BaSn₂ (#164); HSEsol; net moment: 0.00 μB per atom
LiLuO₂ (#166); hybrid DFT (HSE06) (remark: without LO-TO splitting); top optical phonon: 524 cm⁻¹
Y₂ZnAs₄ (#115), (110) slab; DFT (PBEsol); surface energy: 0.93 J/m²
WMo2O6 (P-31m); r²SCAN+U with independent particles and r²SCAN+U's gap; spread of the onset of absorption between polarisations: 0.02 eV; electronic permittivity by independent particles: 8.06; absorption coefficient at 589 nm: 10.42 per μm; limiting solar efficiency of a film 30 nm thick: 15.1 %
Sc3Se4 (R-3m), spin-orbit: if heavy; phonons alone in r²SCAN, at 300 K; phonon-limited resistivity at 300 K in r2SCAN, with any correction for spin-orbit coupling: 120.71 μΩ cm; mean free path of electrons at 300 K in r2SCAN, with any correction for spin-orbit coupling: 3.1 nm
Ba₄SrFeSb₂O₁₂ (#42); r²SCAN+U; bulk modulus: 88 GPa
Zr₈N₉ (#162); DFT (r2SCAN); calculated band gap: 0.00 eV
Li6CuB4O10 (P-1); hybrid DFT (HSE06); free path beyond which half of the heat is carried at 300 K by the Boltzmann equation in HSE06: 14.1 nm; share of the heat-carrying phonons' scattering that is by four-phonon collisions at 300 K by the Boltzmann equation in HSE06: 23.8 %